Calculated properties

With PBEsol, we obtain for LiRuSb2O6 [R3, rhombohedral] a heat of formation of -1.30 eV atom⁻¹.

Calculations on Pd2Cu2InSn [I4mm] (+0.8% biaxial strain in the (110) plane) with PBEsol yield a near-Fermi-level density of states (DOS, window half-width ≈ 0.2 eV) of 0.380 states/eV per atom, a strain energy per atom of 1.442 meV atom⁻¹ and a mean in-plane stress σ∥ (positive = tensile) of 1.701 GPa.

With PBEsol, we obtain for Cs2ZrCl6 [P-3m1] a B0 of 13 GPa.

Calculations on Bi2H2ClI3 [P3m1, trigonal] with r²SCAN+D3(BJ) yield a volume per atom of 26.3 Å³ per atom.